Calculations on gaseous i-C3F7OCH3⁺ (doublet, cation of: heptafluoroisopropyl methyl ether) with ωB97X-D3(BJ) yield a carbon-carbon bond distance of 1.654 Å.